First-principles data

SrYAgTe₂Se (Cmcm, No. 63) / r2SCAN and r2SCAN+rVV10 / static dielectric constant κ: 16
MgTiIrGa (F4̄3m, No. 216) / DFT (r2SCAN) / static dielectric constant κ: 36
Y₄Al₄O₁₁ (P1, No. 1) / DFT (r2SCAN) (remark: signs depend on the cell's orientation) / piezoelectric polarisation per unit strain, e31: -0.09 C/m2 / piezoelectric polarisation per unit strain, e32: -0.11 C/m2 / piezoelectric polarisation per unit strain, e33: -0.01 C/m2 / piezoelectric polarisation per unit strain, e34: -0.04 C/m2 / piezoelectric polarisation per unit strain, e35: 0.01 C/m2 / piezoelectric polarisation per unit strain, e36: -0.07 C/m2
infinite-layer SrFeO₂ / r2SCAN+U / rms vibrational amplitude of strontium along a single axis at T = 0 K: 0.039 angstrom / rms vibrational amplitude of iron along a single axis at T = 0 K: 0.040 angstrom / rms vibrational amplitude of oxygen along a single axis at T = 0 K: 0.060 angstrom